InAgSe2 [R-3m], Bi_Se defect, 1/26 substitution | LDA | D(E) averaged from about 0.4 eV below to about 0.4 eV above EF: 0.342 states/eV per atom